Mo3Fe3Sn2 (Amm2) (+1.2% uniaxial strain along [001]) was studied in GGA-PBEsol, where its unit cell dimension a equals 4.449 angstrom, its cell parameter along the b axis equals 5.488 angstrom, its c-axis lattice parameter equals 9.984 angstrom, its density ρ equals 9.440 g/cm³, its mean nearest-neighbor separation equals 2.592 angstrom and its shortest bond length from Sn to its first coordination sphere equals 2.732 angstrom.
Within GGA-PBEsol, ordered KTa0.5Nb0.5O3 (P4/mmm) ((110) biaxial strain, ε = -0.5%) is found to have a mean atomic volume of 12.6 A^3/atom.
Within LDA+SOC, half-Heusler TaFeSb (F-43m) (-1.5% axial strain in the [110] direction) (remark: doubtful) is found to have an effective mass of electrons of 0.34 m_0.
Within RPBE, Ag5Ti2F13 (C2/m) (remark: doubtful) is found to have a hole eff. mass (directional harmonic avg.) of 3.972 m_0.
Within DFT-LDA, Cs2NaLaCl6 (P4/mmm) (pressurized to 8 GPa) is found to have an effective mass of electrons of 0.99 m_0.
Within GGA-PBEsol, fcc Cu (pressurized to 9 GPa) is found to have a density of states N(E) averaged over approximately E_F ± 0.2 eV of 0.287 states/eV per atom, a mean Fermi velocity ⟨v_F⟩ of 11.13 10⁵ m/s, an unscreened plasma energy averaged over polarisation directions of 9.324 eV and a mean ρ_0 × λ over crystal directions of 6.331 10⁻¹⁶ Ω m². In the lab, Cu (Fm-3m) at ambient pressure shows a plasma energy of 9.04 eV (unscreened Drude value).
Within vdW-DF2, Ag2NiSn (P4/nmm) ((110) biaxial strain, ε = +2%) is found to have a calculated electronic band gap of 0.00 eV.
1T-TiSe2 was studied in PBE+D3(BJ), where its bulk modulus K equals 44 GPa.
HfV3O8 (C2/m) was studied in PET-OMat-S (machine-learned potential), where its bulk modulus K equals 219 GPa.
Within SevenNet-0+D3(BJ) (machine-learned potential), Ge2SiN4 (Imma) (under biaxial strain of -3% in the (001) plane, other dimensions fixed) is found to have a strain energy per atom of 35.90 meV/atom and an average in-plane normal stress (+ tensile, − compressive) of -21.89 GPa.
Pb3HfNb2O9 (Cmmm) ((001) biaxial strain, ε = +2.4%) was studied in GGA-PBEsol, where its mean atomic volume equals 13.9 A^3/atom.
Within Stillinger-Weber (force field), a 2D form of WSeTe (+2.4% in-plane biaxial strain) is found to have a strain energy per atom of 14.90 meV/atom and an avg. in-plane σ_2D (tension > 0) of 2.793 N/m.
Within PET-MAD-S 1.6 (machine-learned potential), 2H-GaSb is found to have a G_VRH of 31.72 GPa, a modulus of elasticity (Hill average) of 78.36 GPa, a c11 of 95.14 GPa, a c12 of 32.35 GPa, a c13 of 19.34 GPa and a c33 of 111.5 GPa. When GaSb (F-43m) is measured, the shear modulus is 34 GPa (polycrystal, 298 K). When GaSb (sphalerite, F-43m) is measured, the Young's modulus is 76 GPa.
ordered In0.5Ga0.5Se0.75Te0.25 (P3m1) ((0001) biaxial strain, ε = -0.8%) was studied in PBE0@PBE, where its calculated electronic band gap equals 1.72 eV.
ordered Ga0.5Al0.5N (P3m1) was studied in GW (G0W0@PBE), where its calculated minimum vertical band gap equals 4.157 eV.
CrRuPt2Cd2 (R3m) was studied in r²SCAN, where its magnetization M equals 1.00 μ_B/atom.
B8 MgTe was studied in revPBE, where its hole eff. mass (directional harmonic avg.) equals 0.287 m_0.
Within PET-MAD-S 1.6 (machine-learned potential), ScGaAs2 (R-3m) is found to have a bulk modulus K of 89 GPa.
Within HSE06@PBE, ordered Cd0.5Zn0.5SnO3 (R3) is found to have a calculated minimum vertical band gap of 3.011 eV.
BiRuO3 (R3m) was studied in GGA-PBE, where its magnetization M equals 0.07 μ_B/atom.
SC16 GaAs (Pa-3) (at 1 GPa) was studied in GGA-PBEsol (remark: doubtful), where its lowest ω_opt(Γ) (< 0 if imaginary) equals 62.15 cm^-1.
ordered In0.75Ga0.25Se (P3m1) ((0001) biaxial strain, ε = -2%) was studied in PBE+D3(BJ), where its hole eff. mass (directional harmonic avg.) equals 0.202 m_0.
Within WC, a 2D form of GaS (+1.2% in-plane biaxial strain) is found to have an ionisation energy of 6.13 eV.
ordered Hf0.25Zr0.75O2 (C222) was studied in GGA-PBEsol (remark: doubtful), where its hole eff. mass (directional harmonic avg.) equals 1.148 m_0.